DFT results

Sr5Zn2 in C2/c was studied in PBEsol, where its density of states within about 0.4 eV of the Fermi energy equals 1.207 states/eV per atom.

Ga on the In site (Ga_In) in Ni3Au2In2 in R-3m (12.5% Ga) was studied in LDA, where its density of states within about 0.4 eV of the Fermi energy equals 0.588 states/eV per atom.

Within PBEsol, ScZr3O in R-3m is found to have a density of states within about 0.4 eV of the Fermi energy of 0.967 states/eV per atom.

Pd on the Ni site (Pd_Ni) (next to 12 Ni) in CoNi7 in Fm-3m (1 in 28) was studied in r2SCAN, where its density of states within about 0.4 eV of the Fermi energy equals 1.012 states/eV per atom, its degree of spin polarisation around EF equals -72.14 %, its total spin magnetic moment of the cell equals 27.75 Bohr magnetons and its largest single-site spin moment (m_max) equals 1.966 Bohr magnetons.

Within mBEEF, Sn on the Ge site (Sn_Ge) in Cu2Sb-type MnAlGe in P4/nmm (25% Sn) is found to have a density of states within about 0.4 eV of the Fermi energy of 0.408 states/eV per atom, a degree of spin polarisation around EF of 14.83 %, a total spin magnetic moment of the cell of 8.877 Bohr magnetons and a largest single-site spin moment (m_max) of 2.403 Bohr magnetons.

A neutral vacant Ba site (Va_Ba) (4-fold site) in Ba5As2 in P-1 (28-atom cell) was studied in PBEsol, where its density of states within about 0.4 eV of the Fermi energy equals 0.965 states/eV per atom.

Ti2Sn in P63/mmc was studied in r2SCAN+SOC, where its density of states within about 0.4 eV of the Fermi energy equals 0.774 states/eV per atom.

Within PBEsol, ordered W0.75Mo0.25Si2 in Cmmm is found to have a density of states within about 0.4 eV of the Fermi energy of 0.128 states/eV per atom.

Within PBEsol, Bi on the Cu site (Bi_Cu) (site 1 of 3) in Cu2C3S3 in P-1 (25% Bi) is found to have a density of states within about 0.4 eV of the Fermi energy of 0.247 states/eV per atom.

ZrRuRhGa in F-43m was studied in HSE12, where its density of states within about 0.4 eV of the Fermi energy equals 0.064 states/eV per atom.

Within PBEsol, Au2Ag7PdSn2 in Cm is found to have a density of states within about 0.4 eV of the Fermi energy of 0.294 states/eV per atom.

Co7Pt in Fm-3m was studied in r2SCAN+rVV10, where its density of states within about 0.4 eV of the Fermi energy equals 0.851 states/eV per atom, its degree of spin polarisation around EF equals -71.07 % and its largest single-site spin moment (m_max) equals 1.988 Bohr magnetons.

Pd2Cu2Sn in C2/m was studied in LDA, where its density of states within about 0.4 eV of the Fermi energy equals 0.378 states/eV per atom.

A neutral B interstitial (B_i) in HfPdZn4 in P6/mmm (36-atom cell) was studied in SOGGA11, where its density of states within about 0.4 eV of the Fermi energy equals 0.325 states/eV per atom.

A neutral Ti vacancy (site 2 of 2) in Ti2Co2Ni2GaAl in P-4m2 (32-atom cell) was studied in PBEsol, where its density of states within about 0.4 eV of the Fermi energy equals 0.839 states/eV per atom, its degree of spin polarisation around EF equals 0.10 %, its total spin magnetic moment of the cell equals 2.715 Bohr magnetons and its largest single-site spin moment (m_max) equals 0.250 Bohr magnetons.

Within PBEsol, S on the O site (S_O) (4-fold site) in GdNiO3 in Pnma (1 in 24) is found to have a density of states within about 0.4 eV of the Fermi energy of 0.356 states/eV per atom, a degree of spin polarisation around EF of -6.18 % and a largest single-site spin moment (m_max) of 6.867 Bohr magnetons.